{"formula": "intermetallic BaAgBi", "sg": "P63/mmc, No. 194", "case": "(11-20) facet, 7.4 Å film", "xc": "PET-OMAD-S (machine-learned potential)", "surface energy [J/m2]": 0.65}
{"formula": "RbKCdSi", "sg": "Amm2", "xc": "DFT-PBEsol", "volume [Å³/atom]": 33.8}
{"formula": "Hf2MnRh", "sg": "P4/mmm", "xc": "optB88-vdW", "remark": "doubtful", "mean Fermi velocity [10⁵ m/s]": 3.256}
{"formula": "intermetallic LaAg4Al2", "sg": "I4/mmm, No. 139", "case": "(100) facet, 10.4 Å film", "xc": "DFT-PBEsol", "surface energy [J/m2]": 1.25}